1. Al3GaCu4La2 (P-4m2): r2SCAN DOS(EF) 0.68 per eV per atom
2. Al3PtCa (Pnma): r2SCAN DOS(EF) 0.28 per eV per atom
3. Co6LaSi6 (P6/mmm): r2SCAN DOS(EF) 0.34 per eV per atom
4. SnNiCu2 (P4/mmm): r2SCAN DOS(EF) 0.40 per eV per atom